{"formula": "gaseous GeCl3(NHMe)⁻", "case": "doublet, anion of: trichloro(methylamino)germane", "xc": "ωB97X-D3(BJ)", "maximum Hirshfeld spin population on a single Cl atom": 0.21, "Hirshfeld spin population on the methylamido ligand": 0.04}
{"formula": "TiSi2(001) (Strukturbericht C54, clean surface)", "case": "F atom (bonded to Ti of the surface) of adsorbed atomic F, at a coverage of 0.64/nm²", "xc": "RPBE ΔSCF on r²SCAN+rVV10 geometries", "remark": "not checked against measurements; the thin slab distorts; the surface is metastable, as it has a lower form", "F 1s core-electron binding energy shift (ΔCEBE) relative to F bound to H in an isolated HF molecule once the adsorbate-free substrate's work function is added [eV]": -6.90}
{"formula": "clean Mo(110)", "case": "reaction MoCl5 → MoCl4* + Cl* at a full inhibitor layer of 2,2,6,6-tetramethyl-3,5-heptanedione (enol) (bound by Hthd → C11H19O2* + ½ H2; 1.3 per nm²), less one molecule per cell,, lateral cell area: 1.54 nm²", "xc": "r²SCAN+rVV10", "remark": "not checked against measurements", "adsorbed-product state energy with respect to the isolated reactants [eV]": -7.71}
{"formula": "diamond cubic Si", "sg": "Fd-3m", "case": "B on Si's site next to In on Si's site, net spin 1 μB at charge -1 and 0 μB at charge -2", "xc": "HISS", "remark": "the pair isn't bound at some charges; this method missed its lab check", "transition level ε(2−/−) measured from the VBM [eV]": 0.82, "transition level ε(2−/−) measured down from the CBM [eV]": 0.60}
{"formula": "α-quartz SiO2", "case": "O vacancy, spin state with total moment 1 μB for defect charge +1 and 0 μB for defect charge 0, metastable form of the defect at charge 0", "xc": "DD-r²SCAN", "remark": "one charge is never the lowest (negative U); such values missed their lab check", "PL band width W(0 K) for electron capture by the +1 state [eV]": 0.71, "PL FWHM (0 K, hole capture, initial charge 0) [eV]": 0.74}
{"formula": "low-density a-InGaZnO4 (ρ = 5.24 g/cm³)", "case": "O atom (bonded to 2 In and 2 Zn; 2.57 Å from the defect) at interstitial H (charge +1; as a hydroxyl; nearest metals Ga at 2.3 Å, Zn at 2.5 Å, In at 2.6 Å, Ga at 2.8 Å and Zn at 3.4 Å)", "xc": "HSE06 on r²SCAN geometries", "remark": "such values missed their lab check; a learned potential made the glass; includes a lasting rearrangement of the glass", "¹⁷O quadrupole coupling constant (C_Q) [MHz]": -2.62}
{"formula": "ScAl7N8", "sg": "Cm", "case": "Hf on Sc's site, an ordered alloy", "xc": "DD-RSH-CAM", "remark": "a lower state may be missing; a charge may not be stable; a further charge may be stable; this method missed its lab check", "lowest stable charge state [e]": -1}
{"formula": "wurtzite AlN co-doped with Mg (16.7% of cation sites) and Ti (16.7% of cation sites)", "case": "(0001) film, -2% biaxial strain, one Al32Mg8Ti8N48 SQS, single-domain", "xc": "r²SCAN", "remark": "not checked against measurements", "elastic constant C11 [GPa]": 357, "elastic constant C12 [GPa]": 158, "elastic constant C13 [GPa]": 121, "elastic constant C33 [GPa]": 319, "elastic constant C44 [GPa]": 92}
{"formula": "aqueous-phase scission of the germanium–oxygen bond in GeCl(OH)2-OGeH3 (a molecular model for GeO2) by H3PO4", "case": "3 additional explicit water molecules, 1 M etchant, associative mechanism", "xc": "ωB97M-V/C-PCM//B3LYP-D4", "remark": "this method missed its lab check; rough, as its top isn't a saddle", "Δ‡G at 25 °C (greatest increase from the reactants or any preceding local minimum) [kJ/mol]": 58.0, "log10 of the Eyring rate constant per bond (s⁻¹) at 25 °C and 1 M etchant": 2.6}
{"formula": "isolated slab with 8 metal-atom layers built from bulk ferroelectric Pca21 ZrO2 in the (011) orientation", "case": "polar axis along c, 2 O per surface replaced by 2 F each, per 38 Å² cell", "xc": "PBEsol on r²SCAN+rVV10 geometries", "remark": "not checked against measurements", "energy of the uncleaved crystal above the bulk monoclinic phase (space group P21/c) [meV per cation]": 52.3}
{"formula": "(0001) face of ruthenium with 0.25 monolayer of atomic oxygen in a (2×2) superstructure on threefold hcp sites", "case": "reaction Ru(EtCp)2 → C14H17Ru* + H* (dissociative adsorption), 1.01 nm² slab cell", "xc": "r²SCAN+rVV10", "remark": "not checked against measurements", "energy of adsorption before reaction, with negative values for bound states [eV]": -1.56, "reaction energy relative to the separated reactants [eV]": -0.79, "reaction energy for the lowest-energy site found, from separated reactants to product [eV]": -0.96}
{"formula": "dissociative electron ionisation of isolated CH2(SiCl3)2 to SiCl3CHSiCl3⁺ + H + 2e⁻ (cation rearranged)", "case": "parent molecule: bis(trichlorosilyl)methane", "xc": "ωB97M-V//ωB97X-D3(BJ)", "remark": "not checked against measurements", "0 K thermochemical limit for the reaction [eV]": 12.95}